DFT results

trigonal AsTeI [P3m1, trigonal]
functional: r²SCAN+rVV10
mass per unit volume: 5.72 g/cc
energy relative to competing phases: -31 meV atom⁻¹
cohesive energy per atom: 2.46 eV atom⁻¹

orthorhombic BaTiS3 [Cmc2_1, orthorhombic]
functional: PBE
magnetic moment: 0.00 μB/atom

monoclinic RbPt4Sb2 [C2/m, monoclinic]
functional: r²SCAN+rVV10
average volume per atom: 22.7 A^3/atom

trigonal Ca2FeTeCl4 [P-3m1, trigonal]
functional: r²SCAN+U+rVV10
average volume per atom: 27.6 A^3/atom

orthorhombic Co2AlB2 [Cmmm, orthorhombic]
functional: r2SCAN
B_0: 234 GPa

monoclinic PON [Cc, monoclinic]
functional: HSE06
calculated minimum direct band gap: 7.28 eV

triclinic (C2H8N)2(Br2)Br2 [P-1, triclinic]
functional: r²SCAN+rVV10
average volume per atom: 11.6 A^3/atom

orthorhombic La2CoSn4 [Amm2, orthorhombic]
functional: r2SCAN
mass per unit volume: 7.25 g/cc
energy relative to competing phases: 6 meV atom⁻¹
cohesive energy per atom: 4.28 eV atom⁻¹
Fermi-level density of states: 0.40 per eV per atom

tetragonal Na2CoI4 [I-42m, tetragonal]
functional: r2SCAN
ΔE_f: -0.92 eV atom⁻¹

monoclinic RaVHO2 [C2/m, monoclinic]
functional: r²SCAN+U+rVV10
average volume per atom: 13.7 A^3/atom

tetragonal Mn2Ni2Be [P4/mmm, tetragonal]
functional: r²SCAN+rVV10
magnetic moment: 0.00 μB/atom

AgFePdF6 [R3]
functional: r²SCAN+U
average volume per atom: 14.2 A^3/atom